DFT results

[r2SCAN] a-GaZnO (Ga:Zn = 1:2), Zn atom (bonded to 4 O; 1.91 Å from the defect) at an O vacancy (charge 0; the missing O was bonded to 4 Zn; nearest metals Zn at 1.5 Å, Zn at 1.6 Å, Zn at 1.9 Å, Zn at 2.2 Å and Zn at 3.1 Å) (remark: such values missed their lab check; a learned potential made the glass): C_Q (e²qQ/h) of ⁶⁷Zn = 14.4 MHz, electric field gradient asymmetry parameter = 0.51
[HSE06 on r2SCAN geometries] amorphous Ga-Zn oxide (Ga:Zn = 1:1), Zn atom (bonded to 4 O; 3.64 Å from the defect) at interstitial H (charge -1; as H on metal; nearest metals Ga at 1.5 Å, Zn at 2.1 Å, Ga at 2.7 Å, Zn at 2.9 Å and Ga at 3.1 Å) (remark: such values missed their lab check; a learned potential made the glass; usually not the lowest form at this charge): C_Q (e²qQ/h) of ⁶⁷Zn = -21.0 MHz